{"formula": "CuMg2AlS4", "sg": "Pmn21", "case": "Ni on Cu's site", "xc": "the study of a defect (r2SCAN, against HSE06's band edges)", "mid-gap defect formation energy in the most favourable chemical-potential limit [eV]": 0.53}
{"formula": "O7SbSc2Y", "sg": "Cmcm, #63", "case": "Cl substituting for O", "xc": "the study of a defect (r2SCAN, against HSE06's band edges)", "mid-gap defect formation energy in the most favourable chemical-potential limit [eV]": 2.78}